First-principles data

DD-RSH-CAM run on cristobalite-like GeSe2 (I-42d), Rh substituting for Ge finished: distance from the Rh atom to its nearest neighbour, Se (charge +1) = 2.30 Å, displacement of the Rh atom from the lattice site (charge +1) = 0.02 Å, distance from the Rh atom to its nearest neighbour, Se (charge 0) = 2.32 Å, displacement of the Rh atom from the lattice site (charge 0) = 0.25 Å, distance from the Rh atom to its nearest neighbour, Se (charge -1) = 2.34 Å, displacement of the Rh atom from the lattice site (charge -1) = 0.47 Å